DFT results

Compound & Space group & System & Method & Theoretical band gap [eV] \\
\hline
ordered NaMg₀.₅Zn₀.₅As & #115 & +2% biaxial strain in the (001) plane & HSE06@PBE & 1.25 \\
ordered In₀.₅Ga₀.₅S & #160 & - & HSE06@PBE & 1.71 \\
PdRu & #123 & - & LDA (VWN) & 0.00 \\
L12 TiPt₃ & #221 & -1.2% biaxial strain in the (001) plane & r2SCAN & 0.00 \\